First-principles data

formula & system & theory & remark & ionization potential (IP) [eV] \\
\hline
WMoS4 & sheet & rSCAN & - & 6.05 \\
ordered W0.5Mo0.5Te2 & two-dimensional crystal & GGA-PBE & - & 4.80 \\
MoSSe & two-dimensional crystal, in-plane strain: +3%, biaxial & r²SCAN & doubtful & 5.49 \\
GaTlSSe & two-dimensional crystal & PBE+SOC & doubtful & 6.61 \\